First-principles data

According to HSEsol, α-PbO2-type titania (-1% biaxial strain parallel to (001)) has a computed direct gap E_g,dir of 4.088 eV. In the lab, unstrained TiO2 (anatase, I41/amd) shows a smallest direct gap of 3.5 eV.
At the DFT (PBEsol) level, wurtzite SiGe in P63mc shows a computed direct gap E_g,dir of 0.405 eV.